At the r2SCAN+rVV10 level, RbAl<sub>2</sub>Br<sub>8</sub> (rubidium aluminum bromide) (C2/m) shows a plasma frequency of 1.91 eV, a square root of the mean-square Fermi velocity of 4.03 ×10⁵ m/s, a ρλ of 54.5 ×10⁻¹⁶ Ω m², a minimum plasma frequency of 0.04 eV, a maximum plasma frequency of 3.31 eV and an electrical resistivity times electron mean free path (ρ·λ) for transport along the best axis of 18.2 ×10⁻¹⁶ Ω m².
At the DFT (r2SCAN) level, LaNi<sub>4</sub>Zn intermetallic (F-43m) shows a plasma frequency of 3.02 eV, a square root of the mean-square Fermi velocity of 3.41 ×10⁵ m/s, a ρλ of 19.1 ×10⁻¹⁶ Ω m² and a spin polarization of the current of -31 %.
At the DFT (r2SCAN) level, LaAgSi (lanthanum silver silicide) (P6<sub>3</sub>mc) shows a plasma frequency of 1.87 eV, a square root of the mean-square Fermi velocity of 4.66 ×10⁵ m/s, a ρλ of 72.9 ×10⁻¹⁶ Ω m², a minimum plasma frequency of 0.96 eV, a maximum plasma frequency of 2.18 eV and an electrical resistivity times electron mean free path (ρ·λ) for transport along the best axis of 55.6 ×10⁻¹⁶ Ω m².
At the DFT (r2SCAN) level, Ba<sub>2</sub>CaPd<sub>4</sub>Sn<sub>3</sub> intermetallic (P-4m2) shows a plasma frequency of 3.16 eV, a square root of the mean-square Fermi velocity of 3.99 ×10⁵ m/s, a ρλ of 21.4 ×10⁻¹⁶ Ω m², a minimum plasma frequency of 2.20 eV, a maximum plasma frequency of 3.55 eV and an electrical resistivity times electron mean free path (ρ·λ) for transport along the best axis of 17.5 ×10⁻¹⁶ Ω m².
According to DFT (r2SCAN), TiTaCrRh (P4mm) has a plasma frequency of 2.72 eV, a square root of the mean-square Fermi velocity of 3.44 ×10⁵ m/s, a ρλ of 25.5 ×10⁻¹⁶ Ω m², a minimum plasma frequency of 2.22 eV, a maximum plasma frequency of 2.93 eV and an electrical resistivity times electron mean free path (ρ·λ) for transport along the best axis of 21.9 ×10⁻¹⁶ Ω m².
At the DFT (r2SCAN) level, Sc<sub>4</sub>Ir<sub>3</sub>Pt intermetallic (R-3m) shows a plasma frequency of 5.41 eV, a square root of the mean-square Fermi velocity of 5.97 ×10⁵ m/s, a ρλ of 11.0 ×10⁻¹⁶ Ω m², a minimum plasma frequency of 5.39 eV, a maximum plasma frequency of 5.42 eV and an electrical resistivity times electron mean free path (ρ·λ) for transport along the best axis of 11.0 ×10⁻¹⁶ Ω m².
At the DFT (r2SCAN) level, LaIr<sub>3</sub>P (lanthanum iridium phosphide) (I4mm) shows a plasma frequency of 3.38 eV, a square root of the mean-square Fermi velocity of 3.93 ×10⁵ m/s, a ρλ of 17.7 ×10⁻¹⁶ Ω m², a minimum plasma frequency of 2.44 eV, a maximum plasma frequency of 3.76 eV and an electrical resistivity times electron mean free path (ρ·λ) for transport along the best axis of 14.0 ×10⁻¹⁶ Ω m².
According to DFT (r2SCAN), Cu<sub>5</sub>AuZnGa<sub>2</sub> intermetallic (Cmc2<sub>1</sub>) has a plasma frequency of 6.09 eV, a square root of the mean-square Fermi velocity of 8.38 ×10⁵ m/s, a ρλ of 11.6 ×10⁻¹⁶ Ω m², a minimum plasma frequency of 5.44 eV, a maximum plasma frequency of 6.59 eV and an electrical resistivity times electron mean free path (ρ·λ) for transport along the best axis of 10.3 ×10⁻¹⁶ Ω m².
According to r2SCAN+rVV10, Rb3Pu3SnTe8 (R-3m) has a plasma frequency of 1.09 eV, a square root of the mean-square Fermi velocity of 1.45 ×10⁵ m/s, a ρλ of 138 ×10⁻¹⁶ Ω m², a minimum plasma frequency of 0.20 eV, a maximum plasma frequency of 1.33 eV and an electrical resistivity times electron mean free path (ρ·λ) for transport along the best axis of 93.7 ×10⁻¹⁶ Ω m².
According to DFT (r2SCAN), Y<sub>3</sub>Au<sub>2</sub>Al<sub>7</sub> intermetallic (R-3m) has a plasma frequency of 3.90 eV, a square root of the mean-square Fermi velocity of 5.68 ×10⁵ m/s, a ρλ of 19.7 ×10⁻¹⁶ Ω m², a minimum plasma frequency of 3.31 eV, a maximum plasma frequency of 4.16 eV and an electrical resistivity times electron mean free path (ρ·λ) for transport along the best axis of 17.4 ×10⁻¹⁶ Ω m².
At the DFT (r2SCAN) level, BaPdPtSn<sub>2</sub> intermetallic (I-4m2) shows a plasma frequency of 4.58 eV, a square root of the mean-square Fermi velocity of 5.82 ×10⁵ m/s, a ρλ of 14.6 ×10⁻¹⁶ Ω m², a minimum plasma frequency of 4.12 eV, a maximum plasma frequency of 4.80 eV and an electrical resistivity times electron mean free path (ρ·λ) for transport along the best axis of 12.5 ×10⁻¹⁶ Ω m².
At the DFT (r2SCAN) level, CsCl-type LiAu (Pm-3m) shows a plasma frequency of 7.76 eV, a square root of the mean-square Fermi velocity of 12.3 ×10⁵ m/s and a ρλ of 10.6 ×10⁻¹⁶ Ω m².
At the r2SCAN+rVV10 level, La<sub>4</sub>Sb<sub>2</sub>Te (I-42d) shows a plasma frequency of 1.85 eV, a square root of the mean-square Fermi velocity of 2.05 ×10⁵ m/s, a ρλ of 30.8 ×10⁻¹⁶ Ω m², a minimum plasma frequency of 1.80 eV, a maximum plasma frequency of 1.93 eV and an electrical resistivity times electron mean free path (ρ·λ) for transport along the best axis of 28.6 ×10⁻¹⁶ Ω m².
At the DFT (r2SCAN) level, GdCuGe (gadolinium copper germanide) (P6<sub>3</sub>/mmc) shows a plasma frequency of 2.40 eV, a square root of the mean-square Fermi velocity of 4.53 ×10⁵ m/s, a ρλ of 44.5 ×10⁻¹⁶ Ω m², a minimum plasma frequency of 1.11 eV, a maximum plasma frequency of 2.84 eV and an electrical resistivity times electron mean free path (ρ·λ) for transport along the best axis of 32.1 ×10⁻¹⁶ Ω m².
According to DFT (r2SCAN), Zr<sub>2</sub>Mo<sub>2</sub>C<sub>3</sub> (zirconium molybdenum carbide) (C2/m) has a plasma frequency of 3.92 eV, a square root of the mean-square Fermi velocity of 4.27 ×10⁵ m/s, a ρλ of 14.7 ×10⁻¹⁶ Ω m², a minimum plasma frequency of 3.58 eV, a maximum plasma frequency of 4.28 eV and an electrical resistivity times electron mean free path (ρ·λ) for transport along the best axis of 12.7 ×10⁻¹⁶ Ω m².
According to r2SCAN+rVV10, Rb2SrInSb2 (Ibam) has a plasma frequency of 1.89 eV, a square root of the mean-square Fermi velocity of 4.45 ×10⁵ m/s, a ρλ of 62.9 ×10⁻¹⁶ Ω m², a minimum plasma frequency of 0.74 eV, a maximum plasma frequency of 2.73 eV and an electrical resistivity times electron mean free path (ρ·λ) for transport along the best axis of 31.5 ×10⁻¹⁶ Ω m².